DD-RSH-CAM gives interstitial Al (Al_i) in galena (PbS) a nearest-neighbour Al–S distance, charge state +3 of 2.26 angstrom. r²SCAN gives interstitial Al (Al_i) in Zn4SeS3 [P-43m] (chemically ordered alloy) (remark: the guest may have taken a host atom's site) a nearest-neighbour Al–S distance, charge state +1 of 2.36 angstrom.